First-principles data

zinc tantalum vanadium oxide (Zn6Ta3VO16) (space group Cm, monoclinic); r2SCAN+D3(BJ)-ATM (remark: doubtful); effective mass of electrons: 8.51 m0
Al2In2AsSb3 (space group C2, monoclinic); HSE; effective mass of electrons: 0.07 m0
Na2Be2PAs (space group P-6m2, hexagonal); LDA+SOC; effective mass of electrons: 0.51 m0
ZnIn3AsTe4 (space group P1); GGA-PBEsol; effective mass of electrons: 0.06 m0
Rb2LiTeH (space group P4/mmm); GGA-PBEsol; effective mass of electrons: 0.48 m0
magnesium thorium iodide (MgThI6) (space group P-31m, trigonal); BEEF-vdW; effective mass of electrons: 4.52 m0
barium lead fluoride (BaPbF4) (space group P4/mmm, tetragonal); r2SCAN+rVV10; effective mass of electrons: 0.52 m0
Ga3AlP2Sb2 (space group Cmm2, orthorhombic); DFT-LDA (remark: doubtful); effective mass of electrons: 0.15 m0